DFT results

Ba2In7Ge in P-4m2 was studied in r²SCAN, where its spectral position of the reflectivity minimum equals 540 nm and its reflectance at the dip minimum equals 58 %. Ca₂Ir₂Sn in C2/c, No. 15 was studied in r²SCAN, where its spectral position of the reflectivity minimum equals 660 nm and its reflectance at the dip minimum equals 42 %. Ti₃RuIr₂ in P4/mmm, No. 123 was studied in r²SCAN, where its spectral position of the reflectivity minimum equals 670 nm and its reflectance at the dip minimum equals 50 %. Within r²SCAN, Y₂Ge in Cmcm, No. 63 is found to have a spectral position of the reflectivity minimum of 740 nm and a reflectance at the dip minimum of 42 %. Within r²SCAN, Sc4SeS3 in P63/mmc is found to have a spectral position of the reflectivity minimum of 390 nm and a reflectance at the dip minimum of 10 %. Within r2SCAN+rVV10, Y6AuTe5 in C2/m is found to have a spectral position of the reflectivity minimum of 470 nm and a reflectance at the dip minimum of 23 %. Within r²SCAN, Sc₂RhPd₅ in Pbam, No. 55 is found to have a spectral position of the reflectivity minimum of 680 nm and a reflectance at the dip minimum of 45 %. YMnFe₄ in F4̄3m, No. 216 was studied in r²SCAN, where its spectral position of the reflectivity minimum equals 420 nm and its reflectance at the dip minimum equals 51 %. Within r²SCAN, YHf₂Zn₆ in P6/mmm, No. 191 is found to have a spectral position of the reflectivity minimum of 400 nm and a reflectance at the dip minimum of 36 %. Within r2SCAN+rVV10, Ba₂La₄As₃O₂ in I4/mmm, No. 139 is found to have a spectral position of the reflectivity minimum of 660 nm and a reflectance at the dip minimum of 20 %. RhPtCuGa in F4̄3m, No. 216 was studied in r²SCAN, where its spectral position of the reflectivity minimum equals 670 nm and its reflectance at the dip minimum equals 53 %. Hf4AsTe5 in C2/m was studied in r2SCAN+rVV10, where its spectral position of the reflectivity minimum equals 390 nm and its reflectance at the dip minimum equals 29 %. Within r²SCAN, WCr₂ in Fd3̄m, No. 227 is found to have a spectral position of the reflectivity minimum of 740 nm and a reflectance at the dip minimum of 58 %. Within r²SCAN, ScCu₃ in Pmmn, No. 59 is found to have a spectral position of the reflectivity minimum of 510 nm and a reflectance at the dip minimum of 45 %. MgGa₂ in P6/mmm, No. 191 was studied in r²SCAN, where its spectral position of the reflectivity minimum equals 480 nm and its reflectance at the dip minimum equals 80 %. Within r²SCAN, β1-Cu3Al in Fm-3m is found to have a spectral position of the reflectivity minimum of 500 nm and a reflectance at the dip minimum of 11 %. Within r²SCAN, VMo₄ in C2/m, No. 12 is found to have a spectral position of the reflectivity minimum of 430 nm and a reflectance at the dip minimum of 56 %. Hf2ZrNb in P4/mmm was studied in r²SCAN, where its spectral position of the reflectivity minimum equals 420 nm and its reflectance at the dip minimum equals 40 %. CuBr3 in P-1 was studied in r2SCAN+rVV10, where its spectral position of the reflectivity minimum equals 540 nm and its reflectance at the dip minimum equals 29 %. cubic perovskite SrNbO₃ in Pm3̄m, No. 221 was studied in r²SCAN, where its spectral position of the reflectivity minimum equals 510 nm and its reflectance at the dip minimum equals 0.0 %. Y6As2PS3 in C2/m was studied in r²SCAN, where its spectral position of the reflectivity minimum equals 660 nm and its reflectance at the dip minimum equals 3 %. NiRu₄Ga₅ in P4/mmm, No. 123 was studied in r²SCAN, where its spectral position of the reflectivity minimum equals 620 nm and its reflectance at the dip minimum equals 35 %. Within r²SCAN, Er5Si3C in P63/mcm is found to have a spectral position of the reflectivity minimum of 660 nm and a reflectance at the dip minimum of 41 %. Sr₃Fe₂TiO₉ in P4/mmm, No. 123 was studied in r2SCAN+U, where its spectral position of the reflectivity minimum equals 650 nm and its reflectance at the dip minimum equals 17 %.